DFT results

SrAs2O6 (space group #193) was studied in r2SCAN, where its static relative permittivity equals 9.1.

Within r²SCAN and r²SCAN+rVV10, SnAgLa3Se7 (space group #173) is found to have a static relative permittivity of 16.6.

Ga4CaBaO8 (space group #44) was studied in r2SCAN, where its static relative permittivity equals 11.3.

Co2PO5H (space group #58) was studied in r²SCAN+U and HSE06, where its static relative permittivity equals 6.4.